wurtzite-stannite copper zinc silicon selenide, Fe at the Zn position, 1 of 4 replaced / DFT (LDA) / calculated energy of the lowest unoccupied state relative to the highest occupied state 0.082 eV
Al5InAs6 (R3), neutral As vacancy (site 3 of 4), simulation box of 24 atoms / TPSSh / calculated energy of the lowest unoccupied state relative to the highest occupied state 0.000 eV / largest local spin magnetic moment μ_spin 0.083 μ_B
stannite-type ZnCu2GeTe4, Co at the Zn position, 1 of 4 replaced / WC (remark: doubtful: the moment doesn't fit the electron count, so bands are partly filled on this k-mesh) / calculated energy of the lowest unoccupied state relative to the highest occupied state 0.000 eV
AlIn5As6 (Pm), Sn at the In position (site 5 of 5), 1 of 10 replaced / r²SCAN+SOC / calculated energy of the lowest unoccupied state relative to the highest occupied state 0.000 eV
ScSi2NbO8 (I-4), Bi at the Si position (site 2 of 2), 1 of 4 replaced / DD-RSH-CAM (remark: doubtful: the run may have ended in a false, metastable or unconverged electronic or spin state) / calculated energy of the lowest unoccupied state relative to the highest occupied state 0.000 eV / net spin magnetization integrated over the cell 0.500 μ_B / largest local spin magnetic moment μ_spin 0.110 μ_B
Ga5InAsSb5 (P3m1), neutral Sb-on-Ga antisite (site 5 of 5), simulation box of 36 atoms / DFT-HSE06 / calculated energy of the lowest unoccupied state relative to the highest occupied state 0.000 eV / net spin magnetization integrated over the cell 0.000 μ_B / largest local spin magnetic moment μ_spin 0.000 μ_B
Cu4As4ClF19 (P1) / r²SCANh (remark: not the ground state) / calculated energy of the lowest unoccupied state relative to the highest occupied state 3.013 eV / largest local spin magnetic moment μ_spin 0.819 μ_B
Al3PAsSb (P3m1), Si substituting for As (site 1 of 2), 1 in 8 / r²SCAN+D4 / calculated energy of the lowest unoccupied state relative to the highest occupied state 0.000 eV